compound & symmetry & system & method & remark & surface binding energy per adsorbed F atom with respect to ½ F$_{2}$ (negative if favourable, not ZPE-corrected) [eV] \\
\hline
MoSi$_{2}$ (moly disilicide) & I4/mmm & unsupported 1.13-nm-thick nanosheet with (110) faces, made, slab of 5 atomic layers, ordered F adlayer (5.6 atoms/nm²) on the top surface & PBEsol on rescaled r2SCAN geometries & not checked against measurements & -3.60 \\